{"compound": "Cl segregated at the Σ5 (310)[001] symmetric tilt grain boundary in fcc Cu", "system": "0.81 nm² per solute atom", "method": "GGA-PBEsol", "remark": "only its sign in r2SCAN was checked against measurements", "Rice-Wang change in the work of separation per solute atom (negative if embrittling) (solute at its most stable site on either fracture surface) [eV]": -2.90}
{"compound": "α-alumina", "space_group": "R-3c, #167", "system": "interstitial N atom (N_i)", "method": "HSE06", "remark": "a lower state may be missing; this method missed its lab check on levels", "emission width at 300 K (electron capture at charge 0) [eV]": 1.02}
{"compound": "HfO2 (polar orthorhombic, Pca2_1) co-doped with Al on 6.25% and Si on 3.12% of cation sites, with charge-compensating vacancies on 1.56% of the O sublattice", "system": "zero stress, single Hf29Al2SiO63 SQS, homogeneous polarization switching via Pbcm, O ions crossing the cation planes", "method": "r²SCAN", "remark": "the same calculation in r2SCAN+rVV10 missed its lab check; real films switch at far lower fields", "intrinsic coercive field from the path's steepest slope (forward) [MV/cm]": 23.8, "intrinsic coercive field from the path's steepest slope (backward) [MV/cm]": 18.0}
{"compound": "bare (0001)-oriented β-Si3N4 surface", "system": "band of the rock of CH3 bonded to C (mixed with the rock of CH2 bonded to C and N; the 4th highest in wavenumber of 4 such; one mode per cell) at the reacting site after the step Hf(NEtMe)4 → Hf(NEtMe)3* + NEtMe*, cell area 1.5 nm²", "method": "GGA-PBEsol", "remark": "such values missed their lab check in r2SCAN+rVV10; the product may have lower forms", "harmonic wavenumber [cm-1]": 761}